Computed values

[r²SCAN+rVV10] orthorhombic PbZrO3 (011)/tetragonal Bi2O2Te (112) interface: interfacial work of separation = 1.03 J/m2, d_min (film–substrate) = 2.20 angstrom, interface dipole potential step ΔV = -0.107 eV
[DFT-r2SCAN] Rh2Si on InP(001): energy per unit interface area = 0.662 J/m2
[r²SCAN+rVV10] rhombohedral RbHoSe2 (10-14)/rhombohedral Al2O3 (0001) interface: interfacial work of separation = 1.16 J/m2, d_min (film–substrate) = 2.40 angstrom, interface dipole potential step ΔV = -0.246 eV
[r²SCAN+rVV10 with HSE06 band edges] tetragonal SnO2 (100)/cubic ZnSe (110) junction: valence band step from ZnSe to SnO2 = -2.29 eV, conduction band step from ZnSe to SnO2 = -1.78 eV